DFT results

rhombohedral Ca2YN2 (R-3m, rhombohedral); r²SCAN; ΔEf: -1.30 eV per atom
tetragonal Sr2ReTcO6 (I4/m, tetragonal); r²SCAN; ΔEf: -2.38 eV per atom
hexagonal AcAlGe (P-6m2, hexagonal); r²SCAN; ΔEf: -0.71 eV per atom
triclinic CsB2F7 (P1, triclinic); r2SCAN0; ΔEf: -3.25 eV per atom
orthorhombic CuCrO(AsO4) (Pnma, orthorhombic); r²SCAN; ΔEf: -1.51 eV per atom
elpasolite Cs2KInF6; r²SCAN; ΔEf: -3.02 eV per atom
orthorhombic VCo2B4 (Immm, orthorhombic); r²SCAN; ΔEf: -0.51 eV per atom
trigonal Bi2Se3 (P-3m1, trigonal); HSE06+D3; ΔEf: -0.41 eV per atom; vs experimental value: Bi2Se3 (R-3m): formation enthalpy = -33.5 kcal/mol (298 K, high-temperature calorimetry)